## amorphous InGaZnO₄ generated with a cooling rate of 270 K/ps, O atom (bonded to 1 In and 3 Ga at 1.93 to 2.44 Å), quenched sample no. 4, free of defects
LAK on r2SCAN geometries results
remark: such values missed their lab check; a learned potential made the glass
quadrupole coupling C_Q of ¹⁷O: -3.24 MHz